First-principles data

crystal; space group; method; remark; result
SrAgCd; Imm2; GGA-PBEsol; -; square-wire resistivity ρ (w = 8 nm, T = 300 K) 24.0 μΩ·cm
ErIrSn; P-62m; r²SCAN; 4f moments left out; net spin moment 0.00 μ_B/atom